Computed values

r2SCAN+rVV10 gives monoclinic Na2CdSnSe4 (space group Pc) a density of 4.06 g cm⁻³, an energy above the lowest-energy combination of other phases of 37 meV atom⁻¹ and an E_coh of 3.09 eV per atom.
PBE predicts that tetragonal TaRu has a shear modulus of 73 GPa and a Young's modulus of 200 GPa. When it is measured, the Young's modulus is 250 GPa (L1_0).
PBE linear response, Monte Carlo gives Co3PdN (space group Pm-3m) (transition: Curie) a Curie point from linear-response theory of 835 K.
r²SCAN gives cubic La3Sb(110) surface (space group Pm-3m) an E_surf of 0.9 J m-2.
r2SCAN+U gives rhombohedral NiCr2GeO6 (space group R3) a volume of 10 A^3/atom.
r2SCAN+rVV10 predicts that orthorhombic Na3Ga2Sn2Bi (space group Cmcm) has a net magnetization of 0.0 μB/atom.
r²SCAN predicts that tetragonal LiCa2GdS4 (space group I4/mmm) has a formation energy from the elements of -2.3 eV per atom.
r2SCAN+D4 gives triclinic (PHClF)(PCl2F) (space group P1) a computed energy band gap of 4.1 eV.